DFT results

* clean (110) surface of molybdenum, Si atom (bonded to O and 3 C) of intact adsorbed SiMe3(OMe), coverage 0.89 per nm²: r2SCAN+rVV10 d_Si-O 1.71 Å, shortest Si–C bond 1.85 Å, distance from Si to its farthest bonded C neighbor 1.86 Å, z coordinate relative to the highest non-hydrogen atom of the slab without adsorbate 3.6 Å
* hydrogenated amorphous silicon carbide (a-SiC:H, 42 at.% H, Si40C44H60 cell), reaction Si-Si + NH3 → Si-NH2 + H-Si of one molecule with one Si-Si bond, at one 2.39 Å bond picked for a low product, with the attacked Si bonded to 1 H, 2 C and 1 Si, and the leaving Si to 2 C and 2 Si at angles of 95°, 115° and 130° to the bond: r2SCAN+rVV10 (remark: barely checked against measurements; the glass is a bond-switching model; other bonds change too; probably about 0.2 eV too low, to judge by coupled cluster on molecules) transition-state energy relative to the gas-phase molecule and pristine glass 3.24 eV, energy barrier relative to the most stable pre-reaction complex at the bond 3.35 eV
* gas-phase reaction Si(CH3)3(NHSi(CH3)3) + B(OH)(OSiH3)2 → Si(CH3)3(OB(OSiH3)2) + Si(CH3)3(NH2), second reactant: a molecular model of boron's hydroxyl; surface modeled: silica: ωB97M-V//ωB97X-D3(BJ) (remark: not checked against measurements) enthalpy change from reactants to products at 298 K -45.1 kJ/mol, ΔGr at 1 bar and 100 °C -47.4 kJ/mol, ΔGr at 1 bar and 200 °C -47.8 kJ/mol, ΔGr at 1 bar and 300 °C -48.2 kJ/mol, ΔGr at 1 bar and 400 °C -48.5 kJ/mol
* monoclinic ZrO2, substitutional F on the O site, charge +1, on the O site with 3 Zr at 2.05 to 2.16 Å, atom: O with 4 Zr at 2.12 to 2.30 Å, 4.3 Å from the defect: r2SCAN ΔSCF (remark: such values missed their lab check) ΔEB(O 1s) relative to the same site in the perfect lattice 0.40 eV, O 1s binding energy minus its site-averaged value in the defect-free lattice 0.63 eV, initial-state O 1s binding-energy shift with respect to the corresponding site in the pristine crystal 0.37 eV, screening contribution to the O 1s binding-energy shift with respect to the corresponding site in the pristine crystal 0.03 eV
* hydroxylated α-Al2O3(0001) (15.3 bridging OH/nm²), O atom (in H2HfO2; bonded to H and Hf; one of 2 alike) of the adsorbed product of the step O-H* + O-Hf(OH)3* → (O)2Hf(OH)2* + H2O (earlier: HfCl4 binds at O-H and loses Cl as HCl, then H2O replaces the grafted group's Cl with OH, releasing HCl (three times)), coverage 0.73 per nm²: HSE06 ΔSCF on r2SCAN+rVV10 geometries (remark: not checked against measurements; the product may have lower forms) O 1s CLS relative to O coordinated to 2 H in an isolated H2O molecule -4.51 eV
* Ca-doped ZnO (P63mc, 6.25% of Zn sites substituted, 2.6×10²¹ cm⁻³), periodic array of neutral dopants, at the undoped r2SCAN lattice: r2SCAN (remark: not checked against measurements) mean lattice strain Δa/a on cell relaxation 0.809 %, eigenstrain along the c axis 0.735 %, lattice strain ε⊥c for an unconstrained cell 0.846 %, Δa/a per unit doping concentration 3.06 Å^3, theoretical band gap change due to dopant-induced lattice strain alone -0.035 eV
* Si(100)-(2×1), with one H on each dimer atom, etch step (*Si)SiF3 + F(g) → *Si• + SiF4(g) (F• breaking the last Si-Si back bond; once the site has reacted with 2 HF), 1.18 nm² cell: RPBE//r2SCAN+rVV10 (remark: not checked against measurements; its electronic state is in doubt) ΔE from separated reactants to adsorbed products, prior to desorption -4.44 eV, product desorption energy -0.23 eV
* a 4-atom Ir cluster on a free monolayer of MoS2, with one top S in 16 missing, unreacted with the surface: rev-vdW-DF2 (remark: the same calculation in r2SCAN+rVV10 missed its lab check) energy of the heaped or upright form less the flat-lying form -1.69 eV